With transition-state theory on ωB97M-V//r²SCAN+rVV10, we obtain for the reaction O-H* + Hf(NMe2)4 → O-Hf(NMe2)3* + HNMe2 (Hf(NMe2)4 = tetrakis(dimethylamido)hafnium) at a full inhibitor layer of butyl(dimethylamino)dimethylsilane (bound by SiMe2(nBu)(NMe2) + H* → SiC6H15* + C2H7N; 2.1 per nm²) on amorphous SiO₂ with 4.1×10¹⁴ OH/cm² (1.45 nm² cell, gas at 10 Pa) (remark: not checked against measurements; one patch of a glass that a learned potential made; the slab has a lower form; with estimated vibrations) a −k_B d ln k_des/d(1/T) of the gaseous product at 250 °C of 0.56 eV and a log10 k_des (k_des in s⁻¹) for the gaseous product at 250 °C of 11.4.